We ran PBEsol on CoAsP in #14 and found that its heat of formation is -0.5 eV/atom. We ran LDA on La$_{4}$Sn$_{2}$O(100) in #139 (t$_{film}$ = 9.6 Å) and found that its near-Fermi-level density of states (DOS, window half-width ≈ 0.2 eV) is 1.115 states/eV per atom. When a neutral Rh-on-Au antisite in Mg2RhAu in Fm-3m (32-atom cell) is calculated with PBEsol, the near-Fermi-level density of states (DOS, window half-width ≈ 0.4 eV) is 0.343 states/eV per atom. We ran vdW-DF2 on neutral iodine on the bromine site in a sheet of AcFBrI (36-atom supercell) (remark: doubtful) and found that its electron affinity is 3.3 eV. Measurements on LaIr2 (Fd-3m) find a band gap of 0 eV (a metal, no gap). When LaIr2 in Fd-3m is calculated with HSE06, the calculated electronic band gap is 0.0 eV. When a neutral missing palladium atom (site 2 of 2) in Ba$_{5}$Pd$_{2}$Sn in #69 (32-atom supercell) is calculated with r²SCAN (remark: doubtful: the moment doesn't fit the electron count, so bands are partly filled on this k-mesh), the net spin magnetization integrated over the cell is 1.784 μB and the maximum local spin moment is 0.068 μB. When La$_{3}$Mo$_{2}$WN$_{6}$ in #12 is calculated with PET-OMAD-S (machine-learned potential), the transverse wave speed c$_{T}$ in a polycrystalline solid is 2.914 km/s and the Debye temperature derived from elastic moduli is 397.6 K. When Fe$_{5}$Al$_{6}$ in #71 is calculated with PBEsol, the near-Fermi-level density of states (DOS, window half-width ≈ 0.4 eV) is 0.864 states/eV per atom, the spin polarisation of the electronic states near the Fermi level is -42.05 %, the arithmetic mean of the Voigt and Reuss shear moduli is 68.88 GPa, the aggregate Young's modulus Y (VRH) is 179.3 GPa, the maximum local spin moment is 1.813 μB and the ν$_{VRH}$ is 0.301.